Crystal  Space group  Theory  Result
hexagonal ScRuP  P6̄2m  r2SCAN  planar-surface αs 48 %; plasmonic FOM (−Re ε/Im ε) at 450 nm 0.00; reflectivity R(λ = 450 nm) 47 %; difference in reflectivity between polarization directions at a wavelength of 450 nm 8 points
orthorhombic CaPtAl  Pnma  r2SCAN  planar-surface αs 38 %; plasmonic FOM (−Re ε/Im ε) at 633 nm 0.50; reflectivity R(λ = 633 nm) 59 %; visible light transmittance of a film 10 nm thick 35 %
NbSe3  Immm  r2SCAN+rVV10  planar-surface αs 58 %; plasmonic FOM (−Re ε/Im ε) at 633 nm 0.00; reflectivity R(λ = 633 nm) 38 %
hexagonal ThIr₃B₂  P6/mmm  r2SCAN  planar-surface αs 43 %; plasmonic FOM (−Re ε/Im ε) at 633 nm 0.00; reflectivity R(λ = 633 nm) 57 %; visible light transmittance of a film 10 nm thick 25 %; difference in reflectivity between polarization directions at a wavelength of 633 nm 28 points; ⟨ε2^inter⟩ (λ = 800–2500 nm) 23.9
orthorhombic LiNiB  Cmcm  r2SCAN  planar-surface αs 46 %; plasmonic FOM (−Re ε/Im ε) at 250 nm 0.00; reflectivity R(λ = 250 nm) 31 %; visible light transmittance of a film 10 nm thick 48 %; difference in reflectivity between polarization directions at a wavelength of 250 nm 11 points; ratio of the two largest principal plasma energies (smaller/larger) 0.91
SrMgIn6  Fm-3m  r2SCAN  planar-surface αs 15 %; plasmonic FOM (−Re ε/Im ε) at 532 nm 2.20; reflectivity R(λ = 532 nm) 84 %; visible light transmittance of a film 10 nm thick 21 %; difference in reflectivity between polarization directions at a wavelength of 532 nm 0 points
tetragonal Mg₂HfRu₂  I4/mmm  r2SCAN  planar-surface αs 43 %; plasmonic FOM (−Re ε/Im ε) at 633 nm 0.00; reflectivity R(λ = 633 nm) 48 %; visible light transmittance of a film 10 nm thick 31 %; difference in reflectivity between polarization directions at a wavelength of 633 nm 16 points; ⟨ε2^inter⟩ (λ = 800–2500 nm) 35.3
C14 YMg₂  P6₃/mmc  r2SCAN  planar-surface αs 35 %; plasmonic FOM (−Re ε/Im ε) at 250 nm 0.55; reflectivity R(λ = 250 nm) 49 %; difference in reflectivity between polarization directions at a wavelength of 250 nm 6 points
BaIn6Ge2  P4/mmm  r2SCAN  planar-surface αs 24 %; plasmonic FOM (−Re ε/Im ε) at 532 nm 0.88; reflectivity R(λ = 532 nm) 73 %; visible light transmittance of a film 10 nm thick 16 %; difference in reflectivity between polarization directions at a wavelength of 532 nm 8 points
orthorhombic Mg₂In₃Te₅  Immm  r2SCAN+rVV10  planar-surface αs 56 %; plasmonic FOM (−Re ε/Im ε) at 1064 nm 0.40; reflectivity R(λ = 1064 nm) 44 %; visible light transmittance of a film 10 nm thick 31 %; difference in reflectivity between polarization directions at a wavelength of 1064 nm 71 points
orthorhombic MgPtAl₂  Cmcm  r2SCAN  planar-surface αs 33 %; plasmonic FOM (−Re ε/Im ε) at 532 nm 0.10; reflectivity R(λ = 532 nm) 51 %; visible light transmittance of a film 10 nm thick 39 %; difference in reflectivity between polarization directions at a wavelength of 532 nm 16 points
orthorhombic MgNiSb  Pnma  r2SCAN  planar-surface αs 51 %; plasmonic FOM (−Re ε/Im ε) at 633 nm 0.00; reflectivity R(λ = 633 nm) 34 %; visible light transmittance of a film 10 nm thick 42 %; difference in reflectivity between polarization directions at a wavelength of 633 nm 4 points; color coordinate difference a* − b* 12